Computed values

scalar-relativistic ωB97M-V predicts that an isolated F⁰–Cs⁰ atom pair (zero of energy at infinitely separated atoms, lowest electronic state obtained) (remark: not checked against measurements) has an interaction energy (1.1 Å apart) of 45.98 eV, an interaction energy (1.2 Å apart) of 27.10 eV, an interaction energy (1.3 Å apart) of 15.60 eV, an interaction energy (1.4 Å apart) of 8.422 eV, an interaction energy (1.5 Å apart) of 3.781 eV and an interaction energy (1.6 Å apart) of 0.662 eV.
r2SCAN+rVV10 gives the ligand transfer O* + MoF6 → O-MoF5* + F*, which hands F to a top Al atom (originally bonded to 3 O) on bare α-Al2O3(0001) (1.37 nm² cell) (remark: not checked against measurements; other bonds change too) a reaction energy (from the separated reactants to the product) of -4.38 eV.
PBEsol ΔSCF on r2SCAN+rVV10 geometries gives a surface Ru atom (bonded to 9 Ru, and to 2 C of the adsorbate; 0.1 Å above the adsorbate-free surface's top heavy atom; one of 2 alike) beside intact adsorbed C2H2 on adsorbate-free Ru (0001) facet (at a coverage of 0.99/nm²) a core-level Ru 3d5/2 binding energy (from the Fermi level, calibrated to one measured line) of 279.87 eV and a core-level Ru 3d5/2 binding-energy shift (relative to the substrate's own line) of -0.13 eV.
rev-vdW-DF2 gives the reaction TiI4* + SiH3* → TiI3* + SiH3I* on Si-terminated TiSi(210) (axes b < c < a) (remark: close to its periodic image, so may depend on the cell's size) a Ti-I distance in the transition state (breaking bond) of 3.19 Å, a I-Si distance in the transition state (forming bond) of 3.49 Å, a magnitude of the transition state's imaginary frequency (rigid slab) of 37 cm-1, a net Bader charge on the adsorbate in the transition state of -1.09 e and a zero-point correction to the forward barrier of 0.01 eV.